Crystal	Symmetry	System	expt.	Method	Result
La3Bi2Te3	P4/nmm	spin-orbit: if heavy	-	the bands' velocities (r²SCAN, with PBEsol's spin-orbit correction)	plasma frequency (r2SCAN, with any SOC correction) 3.82 eV
YN	F4̄3m, cubic	-	YN (Fm-3m): band gap 1.5 eV	HSE06	calculated energy gap 3.08 eV